DFT results

MACE-MPA-0 (machine-learned potential) gives CrNb6 (space group C2/m) (remark: without LO-TO splitting) a top optical phonon of 225 cm⁻¹. HSE predicts that A15 V3Sb (remark: without LO-TO splitting) has a top optical phonon of 284 cm⁻¹. LDA predicts that TlCsO2 (space group R-3m) (-2.25% isotropic strain within the (0001) plane) (remark: without LO-TO splitting) has a top optical phonon of 434 cm⁻¹. GGA-PBEsol gives AlB4N3P2 (space group R3m) (-1% isotropic strain within the (0001) plane) (remark: without LO-TO splitting) a top optical phonon of 1083 cm⁻¹. GGA-PBEsol gives ordered Sr0.8Ba0.2S (space group I4/mmm) (remark: without LO-TO splitting) a top optical phonon of 262 cm⁻¹. rVV10 predicts that ZnPb2I6 (space group C2/m) (remark: without LO-TO splitting) has a top optical phonon of 142 cm⁻¹. PET-MAD-S 1.6 (machine-learned potential) gives CaCu2GeSe4 (space group I-42m) (remark: without LO-TO splitting) a top optical phonon of 265 cm⁻¹. GGA-PBEsol predicts that D022 Ni3Mo (remark: without LO-TO splitting) has a top optical phonon of 264 cm⁻¹. rVV10 predicts that Bi2SrO4 (space group C2/m) (+0.75% isotropic strain within the (100) plane) (remark: without LO-TO splitting) has a top optical phonon of 629 cm⁻¹. SevenNet-0 (machine-learned potential) gives Hg5S4Te (space group I-4m2) (remark: without LO-TO splitting) a top optical phonon of 240 cm⁻¹. GGA-PBEsol predicts that GeSi7C2 (space group R3m) (at 4 GPa) (remark: without LO-TO splitting) has a top optical phonon of 762 cm⁻¹. r²SCAN gives open-framework Si (Si24) (space group Cmcm) (remark: without LO-TO splitting) a top optical phonon of 537 cm⁻¹. Experimentally, Si (diamond, Fd-3m) has a highest zone-centre phonon of 521 cm⁻¹ (Raman scattering). GGA-PBEsol predicts that ordered In0.5Ga0.5P0.25Sb0.75 (space group P3m1) (remark: without LO-TO splitting) has a top optical phonon of 305 cm⁻¹. r²SCAN predicts that MgPb2Ge2S5 (space group R3m) (remark: without LO-TO splitting) has a top optical phonon of 296 cm⁻¹. PET-OMat-S (machine-learned potential) predicts that ZnFeMn2 (space group F-43m) (remark: without LO-TO splitting) has a top optical phonon of 276 cm⁻¹. r²SCAN gives HgNa2SiS4 (space group I-42m) (remark: without LO-TO splitting) a top optical phonon of 527 cm⁻¹.